Calculated properties

Formula & Space group & Functional & Remark & Heat of formation [eV atom⁻¹] \\
\hline
Cs2PdF6 & Fm-3m & r2SCAN & - & -2.37 \\
Pb2RuTiO6 & I4/m, No. 87 & SCAN & doubtful: it includes the strain energy of another functional's geometry & -1.87 \\
ZnSnPbCl6 & P312 & PET-OMat-S (machine-learned potential) & - & -1.19 \\
Ca2In2O5 & Ima2 & PBE & - & -2.13 \\
alpha-zinc aluminum sulfide & - & WC & - & -1.09 \\
HfGeSi2O8 & P1, No. 1 & PBE & - & -2.49 \\
Hf3ZrO8 & P4/mmm, No. 123 & MACE-MPA-0 (machine-learned potential) & - & -3.61 \\
Ba3HfTi2O9 & P4mm, No. 99 & PBE & - & -3.17 \\
SnGe2O3 & I4/mmm, No. 139 & r2SCAN & doubtful: it includes the strain energy of another functional's geometry & -0.82 \\
Pb4SnS2Te3 & C2/m, No. 12 & PBEsol & - & -0.38 \\
germanium antimonide & Fm-3m, No. 225 & LDA & - & 0.10 \\
In2GeSiO7 & Cm, No. 8 & revPBE & doubtful: it includes the strain energy of another functional's geometry & -1.67 \\
PtMoSe3Te & P3m1 & PBE & doubtful: it includes the strain energy of another functional's geometry & -0.25 \\
Hf3ZrCN3 & I4mm & LDA & doubtful: it includes the strain energy of another functional's geometry & -1.91 \\
InB3N4 & Imm2 & LDA & - & -0.34 \\
In2PSb & R3m & PBE & - & -0.12 \\